Calculated properties

With r2SCAN, we obtain for CaAg5Mg [I-4m2, No. 119] a DOS within ~0.2 eV of EF of 0.375 states/eV per atom.
Calculations on HgIn2Te2Se2 [P2, No. 3] with HSE12 yield a bulk elastic modulus of 31 GPa.